- monoclinic Ge3Si3N8 in Pm, biaxially strained by +0.75% in the (001) plane: r2SCAN meta-GGA calculated band gap 3.8 eV
- Li2TiMoO6 in R3, on the lattice of Li2ZrMoO6: HSE06 hybrid DFT calculated band gap 4.5 eV
- LaAgSe2 in P212121: HSE06 hybrid DFT calculated band gap 2.4 eV
- monoclinic IrCu in C2/m: optB88-vdW calculated band gap 0.0 eV
- triclinic Sc3Al2InN6 in P1, ordered P1 structure: DFT (PBEsol) calculated band gap 1.3 eV
- rutile CoF2: HSE06 hybrid DFT calculated band gap 5.0 eV
- forsterite (Mg2SiO4) in Pnma: HSE06@PBE calculated band gap 6.6 eV [measured: band gap 7.8 eV (forsterite)]
- Pt2GeSi in Pmn21: optB88-vdW calculated band gap 0.0 eV